1. clean TaC(100) with adsorbed CO, 0.78 intact molecules per nm²: rev-vdW-DF2 minimum C-Ta distance between adsorbate C and surface Ta 2.15 Å